Computed values

SrMgPtGe2 (I-4m2), (001) in-plane biaxial strain of +0.75% / r²SCAN / strain normal to the (001) plane -0.544 %
ordered Mg0.5Zn0.5O (P4/nmm), (001) in-plane biaxial strain of -1% / r²SCAN / strain normal to the (001) plane 0.934 %
CsCl-type CoSi (Pm-3m), (001) in-plane biaxial strain of -1.5% / r²SCAN (remark: doubtful) / strain normal to the (001) plane 1.788 %
OsGa3 (P42/mnm), (001) in-plane biaxial strain of +2.4% / r²SCAN / strain normal to the (001) plane -2.556 %
Ag3As11 (Cm), (001) in-plane biaxial strain of -1% / HSE (remark: doubtful: a label or description may not fit the structure that was computed) / strain normal to the (001) plane 0.705 %
Zr2SiAsTe2 (P-4m2), (001) in-plane biaxial strain of +1.5% / r²SCAN+D3(BJ) / strain normal to the (001) plane -1.639 %
YZn2Ge (P4/mmm), (001) in-plane biaxial strain of +2.4% / r²SCAN / strain normal to the (001) plane -1.310 %
Mg4GeSe5 (I4/m), +1% biaxial strain in the (001) plane / r²SCAN / strain normal to the (001) plane -0.480 %
Rb5AuI4 (I4/mmm), (001) in-plane biaxial strain of +1% / r²SCAN / strain normal to the (001) plane -0.190 %
Cs2MoOBr5 (I4mm), (001) in-plane biaxial strain of +1.5% / HSE / strain normal to the (001) plane -1.487 %
Al3AsSb2 (I-4m2), (001) in-plane biaxial strain of -1.2% / r²SCAN / strain normal to the (001) plane 1.137 %
CsRbTe (P4/nmm), (001) in-plane biaxial strain of +3% / r²SCAN / strain normal to the (001) plane -2.571 %